Calculations on O trapped at a vacancy of W in WC [P-6m2] (O next to 5 W and 1 C, host C displaced off the lattice sites, including the vacancy's formation, O taken from O2 gas, removed W referred to the pure element) with r²SCAN (remark: not checked against measurements) yield an energy of solution ΔE_sol (ZPE not included) of 4.16 eV and a dissolution energy including zero-point vibrational energy of 4.19 eV.
With r²SCAN+rVV10, we obtain for the reaction SiMe2(nOct)(NMe2) → SiMe2(nOct)* + NMe2* (SiMe2(nOct)(NMe2) = (dimethylamino)dimethyl(octyl)silane) on clean (111) facet of Cu (1.48 nm² cell) (remark: this method missed its lab check on barriers; crowded by its periodic images) an activation barrier from the adsorbed state of 1.87 eV and a TS energy relative to separated reactants of 0.05 eV.